First-principles data

In the lab, Cs2PdF6 (Fm-3m) shows a = 9.01 Å (cubic). Calculations on Cs2PdF6 in Fm-3m with PBEsol yield a unit-cell parameter a of 8.941 Å, a density of 4.519 g/cc, a ⟨d_NN⟩ of 2.200 Å and a min. internuclear distance of 1.921 Å.
Calculations on HfTiN in Cmmm with PBE yield a unit-cell parameter a of 7.036 Å, a lattice parameter b of 7.544 Å, a c-axis lattice parameter of 3.152 Å, a density of 9.543 g/cc, a ⟨d_NN⟩ of 2.140 Å and a min. internuclear distance of 2.108 Å.